First-principles data

We ran r2SCAN+rVV10 on TaOBr2 (C2/m, No. 12) and found that its volume is 22.6 Å³ per atom.
We ran r2SCAN+rVV10 on SnIBr (Pnma, No. 62) and found that its volume is 34.2 Å³ per atom.